DFT results

Mn2Fe2HfZrSi4 (C222); HSE06; density of states within about 0.2 eV of the Fermi level 0.282 states/eV per atom; spin polarisation near the Fermi level -18.59 %; largest spin moment on one atom 3.592 μB
TaNbGe$_{2}$Si$_{2}$ (C2/m); r2SCAN+SOC; density of states within about 0.2 eV of the Fermi level 0.272 states/eV per atom
Zr3CN2 (P-62m); GGA-PBEsol; density of states within about 0.2 eV of the Fermi level 0.636 states/eV per atom; shear modulus (Hill average) 93.31 GPa; Young's modulus (Hill average) 246.0 GPa; elastic constant C11 413.2 GPa; elastic constant C12 135.3 GPa; elastic constant C13 85.49 GPa
TiV$_{3}$ (P4/mmm), at the lattice parameters of TiNb$_{3}$; r²SCAN (remark: doubtful); density of states within about 0.2 eV of the Fermi level 1.157 states/eV per atom; mean Fermi velocity 2.188 10⁵ m/s; spin polarisation near the Fermi level -42.61 %; largest spin moment on one atom 2.240 μB
Ba2Au4ZnGaIn2 (C222); r2SCAN+SOC; density of states within about 0.2 eV of the Fermi level 0.525 states/eV per atom
Au$_{3}$GaAlSb$_{5}$ (R3m); MS0; density of states within about 0.2 eV of the Fermi level 0.505 states/eV per atom
VRuCoSi$_{3}$ (R3m), P = 12 GPa; GGA-PBEsol; density of states within about 0.2 eV of the Fermi level 0.690 states/eV per atom
Ge$_{3}$C (P-3m1), at the lattice parameters of Si$_{3}$C; LDA; density of states within about 0.2 eV of the Fermi level 0.206 states/eV per atom
Nb$_{4}$N$_{5}$ (I4/m), ε_[100] = -0.75%, uniaxial; r²SCAN; density of states within about 0.2 eV of the Fermi level 0.198 states/eV per atom; energy relative to the unstrained cell 0.977 meV/atom; uniaxial stress, positive in tension -3.740 GPa
Pb$_{3}$Si$_{5}$ (R3m); GGA-PBEsol; density of states within about 0.2 eV of the Fermi level 0.106 states/eV per atom; shear modulus (Hill average) 30.23 GPa; Young's modulus (Hill average) 76.52 GPa; elastic constant C11 97.42 GPa; elastic constant C12 34.98 GPa; elastic constant C13 29.53 GPa
Tl$_{2}$HgTe$_{2}$ (P2$_{1}$/m); LDA; density of states within about 0.2 eV of the Fermi level 0.448 states/eV per atom
MoCo2 (Cmcm); GGA-PBEsol; density of states within about 0.2 eV of the Fermi level 1.114 states/eV per atom
Zr$_{2}$TiRh (P4/mmm); WC+SOC; density of states within about 0.2 eV of the Fermi level 1.341 states/eV per atom; mean Fermi velocity 2.512 10⁵ m/s
L21 TaNi$_{2}$Al; HSE06; density of states within about 0.2 eV of the Fermi level 0.356 states/eV per atom; mean Fermi velocity 5.204 10⁵ m/s
MgCo3Al2 (P4/mmm); SCAN+rVV10; density of states within about 0.2 eV of the Fermi level 0.298 states/eV per atom
TiIrRuCu (Pmmm); LDA; density of states within about 0.2 eV of the Fermi level 0.984 states/eV per atom; mean Fermi velocity 3.175 10⁵ m/s